Calculated properties

WMoSe2S2 in P-6m2, Ta substituting for W, 1 in 4
functional: rev-vdW-DF2
lattice parameter along the a axis: 3.259 Å
c: 12.56 Å
mean dopant-site bond length (CN = 6): 2.459 Å
change in average atomic volume: 0.284 %

MoWS2Te2 in Cm, 2D form, 2-layer
functional: r2SCAN+D3(BJ)
cleavage energy: 0.64 J m⁻²

zinc-blende ZnTe, (110) facet, thickness t = 6.5 Å
functional: PBE
calculated minimum direct band gap: 1.770 eV
experiment: bulk ZnTe (cubic, F-43m): band gap 2.26 eV (300 K)

Ag4Pb2HfSnSe8 in C2
functional: r2SCAN
remark: doubtful: it includes the strain energy of another functional's geometry
enthalpy of formation: -0.49 eV/atom